Mn3BiI3 in Pm, on the lattice of Zn3BiI3 by HSE06 => net moment 2.14 μB per atom
LaCoZnGa₂ in I4̄m2, no. 119 by r2SCAN => net moment 0.33 μB per atom